Simulation summary

- orthorhombic ThRh (#63): LDA (VWN) near-Fermi-level density of states (DOS, window half-width ≈ 0.2 eV) 0.610 states/eV per atom, mean magnitude of the group velocity on the Fermi surface 5.686 10⁵ m/s
- L12 TaCo3, at 4.5 gigapascals: GGA-PBEsol near-Fermi-level density of states (DOS, window half-width ≈ 0.2 eV) 0.961 states/eV per atom, mean magnitude of the group velocity on the Fermi surface 2.585 10⁵ m/s, polarization-averaged intraband plasma energy 4.521 eV, directionally averaged resistivity–mean free path product 9.188 10⁻¹⁶ Ω m²
- hexagonal Ti2P (#189): r²SCAN near-Fermi-level density of states (DOS, window half-width ≈ 0.2 eV) 0.813 states/eV per atom
- trigonal SnBiBr (#156): TPSS (remark: doubtful) near-Fermi-level density of states (DOS, window half-width ≈ 0.2 eV) 0.374 states/eV per atom